Simulation summary

Formula; Symmetry; Case; Theory; Remark; Result; measured
NiAuSn8; C222; (001)-plane biaxial strain: +3%; MACE-MPA-0 (machine-learned potential); -; "energy relative to the unstrained cell 11.29 meV/atom; mean in-plane stress, positive in tension 2.303 GPa"; -
MnNbP2; P-3m1; -; PBE; -; net magnetic moment 0.49 μB/atom; -
ordered PtSe0.5Te0.5; -; 2D sheet, constrained to the Pt2STe lattice; HSE06; -; theoretical band gap 0.00 eV; -
Ge5Si11; Pm; +2% biaxial strain in the (010) plane, other dimensions held; PBE; doubtful: the gap is so narrow that the bands may be crossed or inverted; theoretical band gap 0.14 eV; -
Zn; P6/mmm; -; PBEsol; -; "density 7.443 g/cm³; mean distance to the nearest neighbour 2.565 Å; lattice constant a 4.321 Å; lattice constant c 2.707 Å; mean distance from the Zn site to its first shell of neighbours 2.759 Å"; Zn (P63/mmc): density 7130 kg/m³ (293 K)
ordered W0.25Mo0.75S1.5Se0.5; Pm; -; vdW-DF-cx; -; theoretical band gap 0.86 eV; -
Sr2ZrPbO6; P4/mmm; -; PBE; -; "elastic constant C33 259.4 GPa; elastic constant C44 59.87 GPa; Poisson's ratio (Hill average) 0.270; longitudinal speed of sound in a polycrystal 6.026 km/s; transverse speed of sound in a polycrystal 3.381 km/s; elastic Debye temperature 453.5 K"; -
ReSTe; P3m1; -; PBE+D3(BJ); -; "density 9.521 g/cm³; mean distance to the nearest neighbour 2.527 Å; lattice constant a 3.277 Å; lattice constant c 25.94 Å; mean distance from the Re site to its 6 nearest neighbours 2.562 Å"; -